DFT results

SnZnN2 (R3m, No. 160)
functional: LDA
remark: doubtful: it includes the strain energy of another functional's geometry
heat of formation: -0.12 eV/atom

V2Ta4C3N3 (P-62m, No. 189)
functional: SevenNet-l3i5 (machine-learned potential)
heat of formation: -0.65 eV/atom

WC-type TaC (P-6m2, No. 187)
functional: PBE
heat of formation: -0.24 eV/atom
measured: TaC (Fm-3m): formation enthalpy -35 kcal/mol (298 K)

Al3PAs2 (Imm2, No. 44)
functional: LDA
heat of formation: -0.54 eV/atom